PBEsol predicts that monoclinic TiNiSi4 (P2/c) (at 10 GPa) has an average DOS within approximately ±0.4 eV of the Fermi level of 0.343 states/eV per atom.